Rh [Fm3̄m], brittle cleavage along a (111) sheet of Sc solutes occupying Rh lattice sites, 4.0 Sc per nm² or 1 per 4 primitive cells of the plane, neutral cell, cut between atomic planes 2.19 Å apart
functional: DFT (r2SCAN)
remark: r2SCAN probably overstates the clean faces' magnetism
rigid-body separation energy E_sep at a crack opening of 2.2 Å: 4.160 J/m^2
ideal work of separation (rigid, fully separated): 4.526 J/m^2

Al(CH3CH(CH2)CH3)(dmap) adsorbed on Al-terminated NiAl(100), dmap: 1-dimethylamino-2-propoxide
functional: rev-vdW-DF2
net Bader charge of the adsorbate: -0.72 e
adsorption-induced work function shift Δφ for a surface area of 1.49 nm² per adsorbate: -0.79 eV
highest unscaled harmonic adsorbate frequency ω_max: 3022 cm⁻¹

an N dangling bond (backed by two Si) with added F near the interface of Si3N4 on Si(001), 1.4 Å into the amorphous Si3N4 from interface 2
functional: hybrid DFT (HSE06)
remark: one site in one model; the site was built around H, so may be tight; a lower structure may be missing; not checked against measurements
Eb,F (positive if bound) w.r.t. interstitial F 4.5 Å into amorphous Si₃N₄ at EF = EV(Si): -0.38 eV
F binding energy (positive if bound) relative to interstitial F 4.5 Å into amorphous Si₃N₄, Fermi level at mid-gap of Si: -1.51 eV
binding energy of F relative to an interstitial F 4.5 Å into the amorphous Si₃N₄, EF at the conduction-band minimum of Si (positive = bound): -2.64 eV

monoclinic ZrO₂, Zr-site Si neighboring Zr-site Ta, charge 0, spin 1/2, about C1 symmetry
functional: PBEsol on HSE06 geometries
remark: this charge is never the stable one
total spin-up minus spin-down population of the O atoms: 0.35 electrons
total spin-up minus spin-down population of the Si atoms: 0.56 electrons
total spin-up minus spin-down population of the Ta atoms: 0.01 electrons
total spin-up minus spin-down population of the Zr atoms: 0.07 electrons

β-Si₃N₄ [P6₃/m], Si-site C neighboring Si-site Hf, in its lowest form at each charge
functional: hybrid DFT (HSE06)
remark: not checked against measurements
ΔV_rel (q = -1, EF = EV): 6.1 Å³
relaxation volume ΔV_rel of the -1 charge state, Fermi energy at the conduction band edge: 3.9 Å³

In-Ga-O in the amorphous phase (In:Ga at. ratio 1:5), O atom (bonded to 4 Ga; 2.83 Å from the defect) at an O vacancy holding one H (charge -1; as H on metal; the missing O was bonded to 1 In and 2 Ga; nearest metals Ga at 1.4 Å, Ga at 1.6 Å, In at 2.4 Å, Ga at 2.8 Å and Ga at 3.4 Å)
functional: HSE06 on r2SCAN geometries
remark: such values missed their lab check; a learned potential made the glass; metals trap two of the electrons, and in HSE06 such forms are almost never as stable as charge +1
¹⁷O quadrupolar coupling constant C_Q: 2.24 MHz

InP [F4̄3m], vacant P site at the P-core 90° Shockley partial dislocation, Burgers vector 1/6⟨112⟩, line along ⟨110⟩, glide plane (111), core structure: glide set, with the double-period reconstruction, one defect per 16.7 Å of line
functional: dielectric-dependent r2SCAN hybrid on r2SCAN geometries
remark: the same calculation in r2SCAN missed its lab check in Si; includes the potential of a charged line, which depends on the cell; a neighbour fills the vacancy at the core or in the bulk
dislocation binding energy with the Fermi level at the middle of the band gap, positive if attractive, defect charge +1 in the bulk and -1 at the dislocation core: 1.63 eV

the reaction ScCp3* → Sc(cyclo[CCHCHCHCH])Cp2* + H* on Al/Sc-terminated Al3Sc(111) precovered with 10.3 Sc per nm², 2.03 nm² cell
functional: RPBE//rev-vdW-DF2
remark: the barrier may be far too high, as the top wasn't joined to the reactant; no saddle, as the path falls straight to the products; further bonds break past the saddle
energy of the highest point on the proposed path relative to the gas-phase reactant: -0.74 eV

ceria (CeO2) [Fm-3m], Ni on Ce's site
functional: hybrid DFT (HSE06)
remark: this charge state isn't settled
closest nickel–oxygen distance, charge state +2: 1.85 Å
off-center distance of the Ni dopant, charge state +2: 1.04 Å
closest nickel–oxygen distance, charge state -1: 1.79 Å
off-center distance of the Ni dopant, charge state -1: 1.13 Å
closest nickel–oxygen distance, charge state -2: 1.87 Å
off-center distance of the Ni dopant, charge state -2: 1.23 Å

hexagonal BN, B-site Al neighboring antisite B on the N sublattice, at the measured lattice, charge -2, atom: B with 3 B at 1.60 to 1.79 Å and 1 Al at 1.88 Å, part of the defect
functional: PBEsol ΔSCF on r2SCAN geometries
remark: such values missed their lab check, which had only other elements
B 1s core-level shift (CLS) referenced to the ideal bulk crystal: -7.21 eV

loss of one H⁺ and 2 H₂O from [Bi(C₄H₅O₆)(H₂O)₇]²⁺ to give [Bi(C₄H₄O₆)(H₂O)₅]⁺ in aqueous solution, ligand, in any protonation state: L-tartrate
functional: ωB97M-V/C-PCM//B3LYP-D4 with no outer waters and a literature proton hydration energy
remark: the same calculation in ωB97M-V/SMD missed its lab check
ionisation constant pKa at 25 °C: -8.7

wurtzite GaN [P63mc], Mn on Ga's site next to Si on Ga's site, charge 0, Cs symmetry, local vibrational mode: the 3rd highest of 8, mainly a stretch of N-Si
functional: DFT (r2SCAN)
remark: may lie within the host's longitudinal optical band
harmonic wavenumber ν̃: 769 cm⁻¹
harmonic LVM frequency ω with ³⁰Si instead of ²⁸Si as the defect Si atom: 766 cm⁻¹
harmonic vibrational frequency with one ¹⁴N atom 1.78 Å from the defect's Si replaced by ¹⁵N: 755 cm⁻¹

amorphous InGaZnO₄ surface carrying 6.9 × 10¹⁴ OH/cm², band of the Mo-O stretch of O bonded to Ga and Mo (the lower in wavenumber of 2 such; one mode per cell) at the reacting site after the step O-MoO2Cl* + H2O → O-MoO2(OH)* + HCl (earlier: MoO2Cl2 binds at O-H and loses Cl as HCl), 1.2 nm² cell
functional: r2SCAN+rVV10
remark: such values missed their lab check in r2SCAN+rVV10; one small patch, and a learned potential made the glass; the product may have lower forms
band position (harmonic approximation): 823 cm⁻¹

amorphous multicomponent oxide with In, Ga and Zn cations in a mole ratio of 1:4:1, O atom (neighbours Ga at 1.84 Å (which has 4 O), Ga at 1.88 Å (5 O), Ga at 1.93 Å (5 O)), defect-free, quenched sample 8, 1 eV broadening, energy scale calibrated to ZnO's measured peak
functional: r2SCAN with half a core hole
remark: not checked against measurements; a learned potential made the glass
O K-edge XANES peak height (absolute cross section, peak 1 of 4): 1.17 Mb
O K-edge XANES peak height (absolute cross section, 2nd of 4 peaks): 0.98 Mb
absolute height of the 3rd of 4 oxygen K-edge absorption peaks: 1.01 Mb
O K-edge absorption cross section at the 4th of 4 peaks: 0.59 Mb

In-N bond breaking by HCl(aq) in InN modeled as an InCl₂(H₂O)-NHIn(OH)₂(H₂O) cluster, 3 further explicit waters, etchant at 1 mol/L, its parts already together, a path on which the metal first binds the new group
functional: r2SCAN-D4/SMD//B3LYP-D4
remark: this method missed its lab check; the change with temperature is unreliable; the metal has fewer neighbors than in many solids, so may react far more easily than its film; the metal may hold too few waters; ωB97M-V's barriers on metals are below measured ones; forms with a further bridge, which can be much lower, were left out
log10(k_Eyring/s⁻¹) per bond at 80 °C with 1 mol/L pre-associated etchant: 3.9

AlTa₂C [P6₃/mmc], Bᵢ migration, at rest B takes a site of C and pushes that atom out, in the fastest direction, within the (001) plane
functional: r2SCAN + harmonic transition-state theory
remark: not checked against measurements; the lowest interstitial has a host atom off its site, which may take a high barrier to reach; in the undisturbed crystal it would dissolve less, bind to vacancies more strongly and perhaps move faster; most of the impurity would be trapped at vacancies, so a measured diffusivity would be lower; reaching this path from the most stable site may cost more
common logarithm of the diffusion constant in m² s⁻¹ at 100 °C: -25.2
common logarithm of the diffusion constant in m² s⁻¹ at 400 °C: -16.9
common logarithm of the diffusion constant in m² s⁻¹ at 800 °C: -13.1
diffusion Ea (local Arrhenius slope, 400 °C): 1.37 eV
log10 of the diffusion pre-exponential factor D0 (m²/s) at 400 °C: -6.7

short-circuited ZrB₂(0001)/Ga₀.₆₇Sc₀.₃₃N(0001)/ZrB₂(0001) capacitor with a wurtzite film and B-terminated electrodes, 8 cation planes thick, ordered alloy with zigzag chains of the rarer cation, AlB2-type ZrB2 strained to fit the film, abrupt single-domain model
functional: LDA on r2SCAN+rVV10 geometries
remark: not checked against measurements
out-of-plane electric field E_film (negative if opposed to the polarization P): 4.7 MV/cm

Nb self-diffusion along the Σ3 (112)[1-10] symmetric tilt grain boundary in bcc Nb
functional: DFT (r2SCAN)
remark: this method missed its lab check
Q ∥ [11̄0] (incl. any defect formation): 3.14 eV
Q ∥ [111̄] (incl. any defect formation): 2.93 eV

bare Ag(111), ordered monolayer of the amine C18H39N (R-NH2 → RNH2*, R = octadecyl), 4.63 molecules per nm², 1 per cell
functional: optB88-vdW on rev-vdW-DF2 geometries
remark: not checked against measurements; noisy by about 0.05 eV
WF of the uncoated surface: 4.78 eV

rhombohedral AlLaO₃, Al-site Mn
functional: DD-RSH-CAM
remark: this charge state isn't settled
closest manganese–oxygen distance, charge state +4: 1.87 Å
off-center distance of the Mn dopant, charge state +4: 0.01 Å
closest manganese–oxygen distance, charge state +1: 1.87 Å
off-center distance of the Mn dopant, charge state +1: 0.00 Å
closest manganese–oxygen distance, charge state 0: 1.89 Å
off-center distance of the Mn dopant, charge state 0: 0.00 Å

free-standing (101) slab of polar orthorhombic (Pca21) Hf₀.₅Zr₀.₅O₂ with 6 cation layers, polar axis c, Hf and Zr in alternate planes, 1×2 cell, with 1 × (O²⁻ added on the positive face and O²⁻ taken off on the negative face) per 74 Å² cell
functional: r2SCAN on r2SCAN+rVV10 geometries
remark: not checked against measurements
vacuum level offset ΔE_vac (positive polar face minus negative polar face): 0.35 eV

bare Ru(0001), band of the C-H stretch of CH3 bonded to C (the lower in wavenumber of 2 such; 2 modes per cell) at the reacting site after the step SiH3(NiPr2) → SiH3* + NiPr2*, 1.0 nm² cell
functional: r2SCAN+rVV10
remark: such values missed their lab check in r2SCAN+rVV10; the product may have lower forms
intensity-weighted harmonic frequency ΣI_iω_i/ΣI_i: 2872 cm⁻¹
anharmonic vibrational frequency in the Morse approximation: 2743 cm⁻¹
harmonic freq. (deuterated, H → D): 2086 cm⁻¹

In-Ga-O in the amorphous phase (In:Ga at. ratio 1:1), H atom (neighbours Ga at 1.65 Å (which has 3 O), In at 1.89 Å (4 O); nearest O at 2.80 and 2.82 Å) at an O vacancy holding one H (charge +1; as H on metal; the missing O was bonded to 1 In and 2 Ga; nearest metals Ga at 1.6 Å, In at 2.2 Å, Ga at 2.8 Å, In at 3.4 Å and Ga at 3.6 Å)
functional: DFT (r2SCAN)
remark: such values missed their lab check, which had only other elements; a learned potential made the glass; includes a lasting rearrangement of the glass
electric quadrupole coupling constant C_Q of the ²H nucleus: 0.090 MHz
electric field gradient asymmetry parameter: 0.10

Ga at the Si site near the SiO₂-on-Al₀.₂₅Ga₀.₇₅N polar-face interfaces, 5.8 Å into the amorphous SiO2 from interface 2, the N face, (000-1), of Al0.25Ga0.75N against SiO2, at a site bonded to 4 O
functional: hybrid DFT (HSE06)
remark: one site in one model; includes a wider rearrangement of the stack; involves a charge at which the stack's own anions bond to each other; this method missed its lab check
thermodynamic charge transition level ε(+1/-1) referenced to the Al₀.₂₅Ga₀.₇₅N valence band maximum: 0.81 eV
Ec − E(+1/-1), Al₀.₂₅Ga₀.₇₅N: 2.91 eV
E(+1/-1) − EV, with EV of amorphous SiO₂: 1.64 eV
EC − Et (+1/-1, a-SiO₂): 5.83 eV